We ran BLYP on SrPbTi2O6 [I-42m, No. 121] ((001)-plane biaxial strain: +1%) and found that its CBM effective mass is 0.66 m₀.
We ran DFT-LDA on RbCaHfNbO6 [F-43m] and found that its CBM effective mass is 0.47 m₀.
We ran r2SCAN meta-GGA on scandium orthoaluminate [R32, No. 155] and found that its CBM effective mass is 2.01 m₀.
When GeSiN2O [Cc, No. 9] (uniaxial strain ε = +2% along [010]) is calculated with GLLB-SC, the CBM effective mass is 0.44 m₀.
When TiGe2O6 [C2] is calculated with r2SCAN meta-GGA, the CBM effective mass is 1.65 m₀.
We ran DFT (PBE) on zirconium titanate [Cmmm, No. 65] ((001)-plane biaxial strain: +1%) (remark: doubtful) and found that its CBM effective mass is 0.93 m₀.
When Cd5SSe3Te [Imm2, No. 44] is calculated with r2SCAN+rVV10, the CBM effective mass is 0.10 m₀.
We ran PBE+D3(BJ) on WMoSe4 [C2/m] (remark: doubtful) and found that its CBM effective mass is 0.50 m₀.
When α-caustic soda [Cmcm, No. 63] (uniaxial strain ε = -0.5% along [100]) is calculated with DFT (PBE), the CBM effective mass is 0.50 m₀.
We ran DFT (PBEsol) on Cu2InGaO4 [P-3m1, No. 164] (uniaxial strain ε = +1% along [0001]) and found that its CBM effective mass is 0.45 m₀.
When chalcopyrite magnesium silicon arsenide is calculated with DFT (PBE), the CBM effective mass is 0.36 m₀.
When GeO2 [P63/mmc] is calculated with PBE+D3(BJ), the CBM effective mass is 0.33 m₀.
When TiSiC2 [P63mc, No. 186] (uniaxial strain ε = -3% along [1-100]) is calculated with DFT (PBE), the CBM effective mass is 0.40 m₀.
When Pb2LaTaO6 [C2/m, No. 12] (fixed Ba2LaTaO6 cell) is calculated with DFT (PBE), the CBM effective mass is 0.37 m₀.
When cubic perovskite rubidium tribromoplumbate (under 2 GPa pressure) is calculated with DFT (PBE), the CBM effective mass is 0.19 m₀.
We ran rev-vdW-DF2 on ZnSnO2 [P4mm, No. 99] and found that its CBM effective mass is 0.34 m₀.
When Cs2Sn2Cl3I3 [P-4m2] is calculated with DFT (PBEsol) (remark: doubtful: the gap is so narrow that the bands may be inverted), the CBM effective mass is 0.08 m₀.
When SnSiO4 [Pc] is calculated with GLLB-SC, the CBM effective mass is 0.65 m₀.
We ran DFT (PBEsol) on cubic K2SnBr6 [Fm-3m] and found that its CBM effective mass is 0.28 m₀.
We ran r2SCAN meta-GGA on GeSi3O8 [P2/m, No. 10] (fixed SnSi3O8 cell) and found that its CBM effective mass is 0.40 m₀.
When MgCd3Se4 [Amm2, No. 38] (uniaxial strain ε = +3% along [100]) is calculated with r2SCAN meta-GGA, the CBM effective mass is 0.13 m₀.
We ran rev-vdW-DF2 on Sn2ZrTiO6 [Pmm2, No. 25] (uniaxial strain ε = -1.5% along [010]) (remark: doubtful) and found that its CBM effective mass is 0.52 m₀.
When bismuth disulfide [C2/m, No. 12] (uniaxial strain ε = +1.6% along [100]) is calculated with DFT (PBEsol), the CBM effective mass is 0.35 m₀.
We ran DFT (PBE) on NaLuTi2O6 [Amm2, No. 38] (under 5 GPa pressure) (remark: doubtful: the k-points may have missed a band edge, or a crossing of bands) and found that its CBM effective mass is 1.57 m₀.